Calculations on Rb2HCl in P4/mmm, #123 with r²SCAN yield a bulk modulus of 15 GPa.

With PBEsol, we obtain for SrCaW2O8 in I-4, #82 a bulk modulus of 76 GPa.